{"formula": "RbAlSiO4", "sg": "P6_3, #173", "case": "-1.5% [11-20] uniaxial strain", "xc": "PBE", "remark": "doubtful", "directional harmonic mean hole mass ⟨1/m_h*⟩⁻¹ [m_e]": 1.957}